Simulation summary

DFT (PBEsol) run on A-type yttria (space group P3̄m1) finished: lattice parameter a = 3.637 Å, c-axis length = 5.783 Å, volumetric mass density = 5.660 g cm⁻³, average nearest-neighbor distance = 2.257 Å; vs experiment: Y2O3 (cubic, Ia-3): density 5.03 g/cm³ (theoretical density)
DFT (PBEsol) run on Cd2VO4 (space group I4/mmm) (remark: doubtful) finished: volumetric mass density = 6.905 g cm⁻³, average nearest-neighbor distance = 1.981 Å, lattice parameter a = 3.679 Å, c-axis length = 12.07 Å, V-site bond length averaged over the 6 nearest neighbours = 1.885 Å
PBEsol+D3 run on Ga2Al2P3As (space group Amm2), +1.2% uniaxial strain along [010] finished: volume per atom = 20.9 Å^3/atom
MACE-MPA-0 (machine-learned potential) run on BaMoO2S (space group P4/mmm) finished: elastic tensor component C44 = 29.87 GPa, ν_VRH = 0.275, v_L (polycrystal) = 5.269 km/s, polycrystalline shear wave velocity = 2.935 km/s, elastic-constant Debye temperature T_D = 371.6 K
r2SCAN meta-GGA run on ordered Sn₀.₆₂₅Ge₀.₃₇₅ (space group Cm), uniaxial strain ∥ [010]: +3% finished: density of states within about 0.2 eV of the Fermi energy = 0.060 states/eV per atom, E(ε) − E(0) = 6.370 meV per atom, stress along the uniaxial loading direction (positive for tension) = 2.271 GPa
PET-MAD-S 1.6 (machine-learned potential) run on ordered Ga₀.₅Al₀.₅N (space group R3m), (112̄0) plane strained biaxially by +3%, remaining dimensions unchanged finished: wavenumber of the lowest-lying optical phonon at the Brillouin zone centre (negative if imaginary) = 187.7 cm-1
DFT (PBEsol) run on ordered Mg₀.₅Cd₀.₅S₀.₂₅Te₀.₇₅ (space group Pmm2) finished: CBM effective mass = 0.13 m0
DFT (PBE) run on Ca2CdGe (space group Fmmm), +2% uniaxial strain along [001] (remark: doubtful) finished: shortest bond length from Ge to its first coordination sphere = 3.228 Å